DFT results

MgSr2S3 (#164) | PET-OMat-S (machine-learned potential) | formation enthalpy: -1.85 eV/atom
Sn2Si3Ge3 (#8) | DFT-LDA (remark: doubtful: it includes the strain energy of another functional's geometry) | formation enthalpy: 0.11 eV/atom
SrHSI (#186) | PET-OMat-S (machine-learned potential) | formation enthalpy: -1.32 eV/atom
Zr3HfH8 (#139) | DFT-LDA | formation enthalpy: -0.77 eV/atom
Zn2LaMg2 (#139) | DFT-LDA | formation enthalpy: -0.21 eV/atom
WMgSe4 (#15) | r²SCAN+rVV10 | formation enthalpy: -0.55 eV/atom
Ga3AlZn4P4O4 (#1) | GGA-PBEsol | formation enthalpy: -0.91 eV/atom
Pd4Sr4Sb3As (#44) | PET-OMAD-S (machine-learned potential) | formation enthalpy: -0.90 eV/atom
Ca3SiF2 (Cmcm) | optB86b-vdW (remark: doubtful: it includes the strain energy of another functional's geometry) | formation enthalpy: -2.25 eV/atom
Hf5Sc (#189) | HSE | formation enthalpy: -0.02 eV/atom
SnTi5 (#65) | GGA-PBEsol | formation enthalpy: -0.22 eV/atom
Rh4Fe (#87) | GGA-PBEsol (remark: not the ground state) | formation enthalpy: -0.01 eV/atom
CaOsO4 (I41/a) | MS-PBEl (remark: doubtful: it includes the strain energy of another functional's geometry) | formation enthalpy: -1.51 eV/atom
Ba3OTe2 (P-3m1) | r²SCAN | formation enthalpy: -2.15 eV/atom
AgPtMg2 (#123) | r²SCAN | formation enthalpy: -0.57 eV/atom
TaTiC (#109) | r²SCAN+SOC | formation enthalpy: -0.70 eV/atom
NbLaMg2O6 (#146) | optB86b-vdW (remark: doubtful: it includes the strain energy of another functional's geometry) | formation enthalpy: -3.09 eV/atom
SnSiGe2S4Se4 (C2/m) | DFT-LDA (remark: doubtful: it includes the strain energy of another functional's geometry) | formation enthalpy: -0.31 eV/atom
Cu3ZrY2 (#164) | HSE | formation enthalpy: -0.13 eV/atom
FeTi5 (#123) | DFT-LDA | formation enthalpy: -0.15 eV/atom
Sr3STe2 (#164) | GGA-PBEsol | formation enthalpy: -1.86 eV/atom
CuTiZr (#129) | DFT-LDA (remark: doubtful: it includes the strain energy of another functional's geometry) | formation enthalpy: -0.11 eV/atom
SnGe4Si (#156) | TPSS (remark: doubtful: it includes the strain energy of another functional's geometry) | formation enthalpy: 0.07 eV/atom
rubidium monosilicide (#156) | DFT-LDA | formation enthalpy: 0.04 eV/atom
SnRu3Sc2 (#164) | rev-vdW-DF2 (remark: doubtful: it includes the strain energy of another functional's geometry) | formation enthalpy: -0.51 eV/atom
Y6Si3Te2S (#12) | WC (remark: doubtful: it includes the strain energy of another functional's geometry) | formation enthalpy: -1.25 eV/atom
Ga2Cr5Hf (#115) | MACE-MPA-0 (machine-learned potential) | formation enthalpy: 0.01 eV/atom
YKS2 (#164) | SCAN | formation enthalpy: -2.19 eV/atom
Ti2TaHfN4 (#139) | GGA-PBEsol | formation enthalpy: -1.70 eV/atom
CdCo3N (#221) | BEEF-vdW | formation enthalpy: 0.09 eV/atom
Ga7P5Sb2 (R3m) | GGA-PBEsol | formation enthalpy: -0.26 eV/atom
Al3Sr2Ge (#187) | HSE (remark: doubtful: it includes the strain energy of another functional's geometry) | formation enthalpy: -0.36 eV/atom